Computed values

## one K interstitial in hydrogenated amorphous silicon carbide, a-SiC:H, at 42% H, net charge +1, mean of per-cell minimum-energy sites
r²SCAN results
remark: this method missed its lab check; the glass is a bond-switching model
distance from K to its nearest atom: 2.43 Å